First-principles data

GGA-PBEsol run on InGaAsBi [R3m], on the lattice of InGaAsSb finished: bulk modulus B = 61 GPa
PET-OMAD-S (machine-learned potential) run on Zn3CdS4 [No. 156] finished: bulk modulus B = 70 GPa